{"formula": "BaZrS3", "sg": "R-3c", "xc": "MACE-MPA-0 (machine-learned potential)", "formation energy [eV/atom]": -1.80}
{"formula": "Ag2ZnGeS4", "sg": "I-42m", "xc": "PET-OMAD-S (machine-learned potential)", "formation energy [eV/atom]": -0.37, "experimental value": "Ag2ZnGeS4 (phase not stated): formation enthalpy = -449.2 kJ/mol (298 K)"}
{"formula": "In2Ga2AsP2Sb", "sg": "P2", "xc": "SG4", "formation energy [eV/atom]": -0.13}
{"formula": "LiAg3ZrSe4", "sg": "P-43m", "xc": "SevenNet-l3i5+D3(BJ) (machine-learned potential)", "formation energy [eV/atom]": -0.62}
{"formula": "In4AlP3N2", "sg": "Cm", "xc": "PET-MAD-S 1.6 (machine-learned potential)", "formation energy [eV/atom]": -0.31}
{"formula": "BaCuSn", "sg": "Imm2", "xc": "r2SCAN+SOC", "remark": "doubtful: it includes the strain energy of another functional's geometry", "formation energy [eV/atom]": -0.41}
{"formula": "Fe2PtPd", "sg": "P4/mmm", "xc": "RPA@PBEsol", "remark": "doubtful: it includes the strain energy of another functional's geometry", "formation energy [eV/atom]": -0.29}
{"formula": "Ta2Pd3Ru3Si4", "sg": "I4/mmm", "xc": "vdW-DF-cx", "formation energy [eV/atom]": -0.40}